First-principles data

compound & symmetry & functional & remark & heat of formation [eV atom⁻¹] \\
\hline
La$_{2}$MnFeO$_{6}$ & #148 & PBEsol & - & -2.6 \\
Mo$_{4}$Al & #87 & HSE06 & doubtful: it includes the strain energy of another functional's geometry & -0.1 \\